Q: What does r2SCAN meta-GGA give for tetragonal Pb$_2$CdS$_2$Se in I4/mmm, #139?
A: The calculated direct band gap is 1.279 eV.

Task: estimate the HSE06 hybrid DFT result for monoclinic Na$_2$MgZrS$_4$ in P2/m, #10.
Answer: calculated direct band gap 1.996 eV

Q: What does DFT (PBEsol) give for triclinic AgGaCl$_3$Br in P1, #1 ([100] axis strained uniaxially by -2%)?
A: The calculated direct band gap is 3.014 eV.

Task: estimate the SOGGA result for KNaYScS4 in P2/m.
Answer: calculated direct band gap 1.846 eV

Q: What does PBEsol+D3(BJ)+U give for AgCd2AlS4 in I-42m (on the lattice of AgHg2AlS4)?
A: The calculated direct band gap is 1.243 eV.

Q: What does HSE06 hybrid DFT give for Pb4SSe2Te in P2/m?
A: The calculated direct band gap is 0.606 eV.

Task: estimate the r²SCAN+D4 result for tetragonal Mg$_2$ZnN$_2$ in I4/mmm, #139 ([100] axis strained uniaxially by -1%).
Answer: calculated direct band gap 0.690 eV

Q: What does DFT-LDA give for orthorhombic Cs$_2$TlCl$_3$ in Immm, #71?
A: The calculated direct band gap is 3.818 eV.

Task: estimate the LC-ωPBE result for cubic LiNbPtCd in F$\bar{4}$3m, #216.
Answer: calculated direct band gap 5.470 eV

Q: What does r2SCAN meta-GGA give for ScGa2AlO6 in C2/m?
A: The calculated direct band gap is 2.428 eV.

Task: estimate the HSE06 hybrid DFT result for tetragonal MgAg$_2$SiS$_4$ in I$\bar{4}$2m, #121.
Answer: calculated direct band gap 2.768 eV, direction-averaged hole mass m$_h$ (harmonic mean) 1.097 m0, G$_{Hill}$ 19.82 GPa, Young's modulus E in the Hill approximation 53.63 GPa, elastic stiffness c11 78.65 GPa and elastic stiffness c12 53.69 GPa

Q: What does HSE06 hybrid DFT give for zinc-blende MgS?
A: The calculated direct band gap is 4.551 eV.

Q: What does DFT (PBEsol) give for K2ZnGeCl6 in R3 (+3% biaxial strain in the (10-10) plane, other dimensions held)?
A: The calculated direct band gap is 3.653 eV.

Task: estimate the r2SCAN meta-GGA result for monoclinic K$_2$HfF$_4$BrCl in Cm, #8 (pressurized to 6 GPa).
Answer: calculated direct band gap 5.463 eV

Q: What does DD-PBE0 give for RbK2ScCl6 (rubidium potassium scandium chloride) in R-3 (uniaxial strain ε = +1.5% along [11-20])?
A: The calculated direct band gap is 8.225 eV.

Q: What does DFT-LDA give for KCdP in P-6m2?
A: The calculated direct band gap is 0.534 eV.